r2SCAN run on AlB2-type VB₂ (space group P6/mmm, No. 191), aluminum replacing boron (Al_{B}), substitution level 1/16 finished: lattice parameter a = 3.055 angstrom, c-axis lattice parameter = 3.039 angstrom, average bond length at the dopant site (3 nearest neighbors) = 1.936 angstrom, relative variation of the volume per atom = 5.637 %
SevenNet-l3i5 (machine-learned potential) run on BaZrGeO₅ (space group C2/c, No. 15), neutral hydrogen interstitial (Hᵢ), 32 atoms per supercell, pure elements as reference finished: energy of formation = 0.53 eV